Computed values

[r²SCAN] MgAg4Ga4 [C2/m]: elastic stiffness constant C44 = 8.8 GPa, elastic stiffness constant C15 = 0.1 GPa
[r²SCAN+rVV10] TlOsH2Br8 [C2/m], 189Os Mössbauer resonance: eQV_zz(Os) = 2.59 mm/s, electric field gradient V_zz at Os = 3.63 ×10²¹ V/m², asymmetry parameter of the electric field gradient at Os = 0.04
[r²SCAN] Ir2VSi (iridium vanadium silicide) [P4/mmm]: electric field gradient V_zz at Ir = -2.34 ×10²¹ V/m², asymmetry parameter of the electric field gradient at Ir = 0.82, Ir NQCC (absolute value) = 46.2 MHz, highest nuclear quadrupole resonance frequency of iridium = 25.6 MHz
[HSE06 + spin-orbit coupling] La2Ti2O7 (lanthanum titanium oxide) [Cmc2_1], conduction electrons: peak τ-scaled power factor σS²/τ at 300 K under the constraint abs(S) ≥ 100 μV K⁻¹ = 5.3 ×10¹⁰ W/(m K² s)
[r²SCAN] Cu2ZnGeSe2S2 [Fmm2]: r.m.s. amplitude of vibration of germanium parallel to the a axis at 298 K = 0.089 angstrom, root-mean-square displacement of germanium atoms along b at 298 K = 0.087 angstrom, rms thermal displacement of Ge atoms parallel to c at 298 K = 0.085 angstrom, r.m.s. amplitude of vibration of selenium parallel to the a axis at 298 K = 0.100 angstrom, root-mean-square displacement of selenium atoms along b at 298 K = 0.090 angstrom, rms thermal displacement of Se atoms parallel to c at 298 K = 0.090 angstrom
[HSE06] Ca3ZnPu2N6 (calcium zinc plutonium nitride) [C2/m]: calculated min. direct gap = 2.59 eV
[r²SCAN with HSE06 band edges] ordered Mg0.5Cd0.5O [Cm], Pr-on-Cd substitution (PrCd), site 2a at 0.51 0 0.51, in the growth that favours it most (remark: further charges may be stable): ΔE_f(q = 0) with the Fermi energy at the VBM = 0.72 eV
[r²SCAN] CrPd6Pt2 intermetallic [P-1]: electric field gradient V_zz at Cr = -0.59 ×10²¹ V/m², asymmetry parameter of the electric field gradient at Cr = 0.59, Cr NQCC (absolute value) = 2.15 MHz, electric field gradient V_zz at Pt = 3.14 ×10²¹ V/m², asymmetry parameter of the electric field gradient at Pt = 0.93
[r²SCAN] Np3O8 (neptunium oxide) [Cmmm]: net magnetic moment μ = 0.0 Bohr magnetons per atom
[r²SCAN+rVV10 with HSE06 band edges] CuScSb2S5 [Cmc2_1], Gd-on-Sb substitution (GdSb), site 4a at 0 0.35 0.78, in the growth that favours it most: ΔE_f(q = 0) with the Fermi energy at the VBM = 0.26 eV, ΔE_f(q = -1) with the Fermi energy at the VBM = 2.10 eV, ΔE_f(q = -2) with the Fermi energy at the VBM = 3.48 eV
[r²SCAN + spin-orbit coupling] FeZn5 intermetallic [Cmmm]: Fe orbital moment for magnetization along the a axis = 0.054 Bohr magnetons, μ_orb of Fe (spins ∥ b) = 0.063 Bohr magnetons
[r²SCAN + spin-orbit coupling] K4Mn3Cl10 (potassium manganese chloride) [I4/mmm]: magnetocrystalline anisotropy K = 0.0011 MJ/m³, magnetic anisotropy energy (MAE) = 0.0010 meV per magnetic atom
[r²SCAN + spin-orbit coupling] NbW3Fe8 intermetallic [P3m1]: magnetocrystalline anisotropy K = -3.83 MJ/m³, magnetic anisotropy energy (MAE) = -0.47 meV per magnetic atom
[r²SCAN] strontianite (SrCO3) [Pnma], at 600 K: wave-like tunneling share of κ_L in percent = 17
[r²SCAN] Li2Hg2IrO6 (lithium mercury iridium oxide) [C2/m]: electric field gradient V_zz at Hg = -66.1 ×10²¹ V/m², asymmetry parameter of the electric field gradient at Hg = 0.09
[r²SCAN + spin-orbit coupling] ZrGeTe [P4/nmm], free holes (remark: The undoped crystal's own electrons and holes change the coefficient by 10 μV/K or more up to 10²¹ per cm³ at 300 K, up to 10²¹ at 600 K and up to 10²¹ at 900 K, and the second set's often at heavier doping and lower temperature too. Those values, of which some even have their sign reversed, hang on the overlap, and on giving electrons and holes the same relaxation time. r2SCAN can close a real gap. HSE06 gives these bands no gap): thermopower S with 1e+18 carriers/cm³ at 300 K = 0 μV/K, thermopower S with 1e+19 carriers/cm³ at 300 K = 0 μV/K, thermopower S with 1e+20 carriers/cm³ at 300 K = -1 μV/K, thermopower S with 1e+21 carriers/cm³ at 300 K = -7 μV/K
[r²SCAN] Hf3NbO (hafnium niobium oxide) [Pm-3m], neutral Nb vacancy defect (VNb), Nb-rich (remark: ends as Hf on Nb's site beside a vacancy of Hf): change in total magnetic moment = 0.0 Bohr magnetons
[r²SCAN with HSE06 band edges] Nd2Ti2O5S2 [I4/mmm], Al-on-Ti substitution (AlTi), in the growth that favours it most: E_form (E_F at midgap) = 0.66 eV
[r²SCAN+rVV10] K2CeCrSe4 (potassium cerium chromium selenide) [P2/m]: DOS at the Fermi level = 0.54 per eV per atom, γ_band = 10.24 mJ/(mol K²)
[r²SCAN] V4AuZnC2 (vanadium gold zinc carbide) [P-6m2], 197Au Mössbauer resonance: electric quadrupole splitting at the gold nucleus = -2.30 mm/s, electric field gradient V_zz at Au = -21.7 ×10²¹ V/m², asymmetry parameter of the electric field gradient at Au = 0.00
[r²SCAN+rVV10] WC(11-20) [P-6m2]/GaAsO4(01-12) [P3_121] interface: dipole-induced potential shift at the interface = -0.40 eV
[r²SCAN+rVV10] Ag2HgSnTeS3 [Cm]: asymmetry parameter of the electric field gradient at Sn = 0.23
[r²SCAN] BaSr2Au intermetallic [R3m]: Au NQCC (absolute value) = 11.2 MHz, highest nuclear quadrupole resonance frequency of gold = 5.62 MHz
[r²SCAN] RuRhPt intermetallic [Pmmn]: electric field gradient V_zz at Pt = 1.35 ×10²¹ V/m², asymmetry parameter of the electric field gradient at Pt = 0.31